* Y2Ni2Ir [C2/c]: r2SCAN meta-GGA DOS(E_F) 0.62 per eV per atom
* GaPdTa [I4mm, no. 107]: r2SCAN meta-GGA DOS(E_F) 0.37 per eV per atom
* Zn2AuPd [P4/mmm, no. 123]: r2SCAN meta-GGA DOS(E_F) 0.28 per eV per atom
* CuPtBaSb2 [P4/nmm, no. 129]: r2SCAN meta-GGA DOS(E_F) 0.33 per eV per atom
* Sc2RuIn2 [I4/mmm]: r2SCAN meta-GGA DOS(E_F) 0.43 per eV per atom
* YLaGe [I4/mmm, no. 139]: r2SCAN meta-GGA DOS(E_F) 0.60 per eV per atom
* Zn8Ir4La [I4/mmm, no. 139]: r2SCAN meta-GGA DOS(E_F) 0.34 per eV per atom
* Y6SiP2S3 [C2/m, no. 12]: r2SCAN meta-GGA DOS(E_F) 0.25 per eV per atom
* Al2CuTi3C [Fd-3m, no. 227]: r2SCAN meta-GGA DOS(E_F) 0.46 per eV per atom
* La5SnBi2 [Pbam]: r2SCAN+rVV10 DOS(E_F) 0.94 per eV per atom
* Cu3Pd12Co [P4/mmm, no. 123]: r2SCAN meta-GGA DOS(E_F) 0.99 per eV per atom
* RuLa4Ge [C2/c, no. 15]: r2SCAN meta-GGA DOS(E_F) 0.70 per eV per atom
* Sn6Mn6Y [P6/mmm, no. 191]: r2SCAN meta-GGA DOS(E_F) 0.63 per eV per atom
* cubic NiLaO3: r2SCAN+U DOS(E_F) 0.11 per eV per atom
* L21 GaCo2Sc: r2SCAN meta-GGA DOS(E_F) 0.42 per eV per atom
* Zn2Cu9Y3 [Immm, no. 71]: r2SCAN meta-GGA DOS(E_F) 0.52 per eV per atom
* La4Sb3O4 [Amm2]: r2SCAN meta-GGA DOS(E_F) 0.13 per eV per atom
* RuMn3N [Pmmm, no. 47]: r2SCAN meta-GGA DOS(E_F) 0.54 per eV per atom
* AlGaCo2 [P4/mmm, no. 123]: r2SCAN meta-GGA DOS(E_F) 0.29 per eV per atom
* AuRhTi2 [P4/mmm, no. 123]: r2SCAN meta-GGA DOS(E_F) 0.69 per eV per atom
* Pt2Pd4Sr [I4/mmm, no. 139]: r2SCAN meta-GGA DOS(E_F) 1.04 per eV per atom
* AlZn4Ag5 [P4/mmm, no. 123]: r2SCAN meta-GGA DOS(E_F) 0.22 per eV per atom
* Au2IrLa3 [C2/m, no. 12]: r2SCAN meta-GGA DOS(E_F) 0.54 per eV per atom
* Ga2ZnMgCa4 [R-3m, no. 166]: r2SCAN meta-GGA DOS(E_F) 0.44 per eV per atom
* U4CoGa12 [Im-3m]: r2SCAN meta-GGA DOS(E_F) 0.27 per eV per atom
* Mg3HfPt2 [Pmc21]: r2SCAN meta-GGA DOS(E_F) 0.47 per eV per atom
* PrRhGe [Pnma]: r2SCAN meta-GGA DOS(E_F) 0.68 per eV per atom
* Sc5MgCo4 [P4/mmm]: r2SCAN meta-GGA DOS(E_F) 0.37 per eV per atom
* BiIn14Mg [Amm2, no. 38]: r2SCAN meta-GGA DOS(E_F) 0.41 per eV per atom
* AgIn [C2/m]: r2SCAN meta-GGA DOS(E_F) 0.29 per eV per atom
* Ag7Pd3 [C2/m, no. 12]: r2SCAN meta-GGA DOS(E_F) 0.25 per eV per atom
* Zr2Ni3Ga [P63/mmc]: r2SCAN meta-GGA DOS(E_F) 0.72 per eV per atom